Simulation summary

When 6H-carborundum (space group P6₃mc) is calculated with r²SCAN, the lowest optical phonon at the zone centre (negative if imaginary) is 147.0 cm⁻¹.
When RuNi₂Cu (space group P6̄m2) (+1% (112̄0) biaxial strain) is calculated with r²SCAN, the density of states within about 0.2 eV of the Fermi level is 1.002 states/eV per atom, the mean Fermi velocity is 3.422 10⁵ m/s, the energy relative to the unstrained cell is 2.874 meV/atom and the mean in-plane stress, positive in tension is 3.842 GPa.
When titanium (space group P6/mmm) ([11̄00] axis strained uniaxially by -2.4%) is calculated with GGA-PBEsol, the mean Fermi velocity is 2.338 10⁵ m/s, the energy relative to the unstrained cell is 4.783 meV/atom and the uniaxial stress, positive in tension is -3.878 GPa.
We ran GGA-PBEsol on AlBNP (space group P3m1) and found that its volume is 11 Å³/atom.
When LaRh₂Si₂N (space group I4/mmm) (+1.5% (100) biaxial strain) is calculated with PET-OMAD-S (machine-learned potential), the energy relative to the unstrained cell is 5.029 meV/atom and the mean in-plane stress, positive in tension is 3.666 GPa.
When La₂AlSbTe₆ (space group Cm) is calculated with r2SCAN+D3(BJ), the computed band gap is 0.9 eV.
We ran HSE on BaSe2S (space group P-421m) (-2% uniaxial strain along [100]) and found that its lowest optical phonon at the zone centre (negative if imaginary) is 61.93 cm⁻¹.
When Rb3K2I5 (space group Immm) is calculated with r²SCAN, the density is 3.446 g/cm³, the mean distance to the nearest neighbour is 3.541 Å, the lattice constant a is 4.607 Å, the lattice constant b is 6.734 Å, the lattice constant c is 30.10 Å and the mean distance from the K site to its 5 nearest neighbours is 3.422 Å.
We ran GGA-PBEsol on MgB2SeS3 (space group Cm) (+1.5% biaxial strain in the (100) plane) and found that its lowest optical phonon at the zone centre (negative if imaginary) is 66.52 cm⁻¹.
When TiTa₂W (space group P4/mmm) is calculated with GGA-PBEsol, the elastic Debye temperature is 240.2 K.
When MgCd₃Zn₂Se₆ (space group P3m1) is calculated with PET-OMat-S (machine-learned potential), the lowest optical phonon at the zone centre (negative if imaginary) is 24.18 cm⁻¹.
When ZrNbVN₃ (space group Cm) is calculated with DFT-LDA (remark: doubtful: it includes the strain energy of another functional's geometry), the energy of formation is -1.5 eV/atom.
When NbMoPd (space group P4/nmm) (-2% (001) biaxial strain) is calculated with LAK, the density of states within about 0.2 eV of the Fermi level is 0.579 states/eV per atom.
When ordered W₀.₇₅Mo₀.₂₅Se₂ (space group P6̄m2) (-1.2% (0001) biaxial strain) is calculated with optB88-vdW, the computed band gap is 1.0 eV.
We ran GGA-PBEsol on ordered FeAl₁.₅Ga₀.₅ (space group C2) (+1% (001) biaxial strain, out-of-plane dimension fixed) (remark: without LO-TO splitting) and found that its top optical phonon is 475 cm-1.
We ran r²SCAN on TaMo₄ (space group I4/mmm) and found that its density of states within about 0.2 eV of the Fermi level is 0.396 states/eV per atom, its Drude plasma energy (mean over directions) is 6.614 eV, its Drude plasma energy (in the basal plane) is 6.756 eV, its Drude plasma energy (along c) is 6.322 eV, its resistivity times mean free path, ρλ (mean over directions) is 9.973 10⁻¹⁶ Ω m² and its resistivity times mean free path, ρλ (in the basal plane) is 9.668 10⁻¹⁶ Ω m².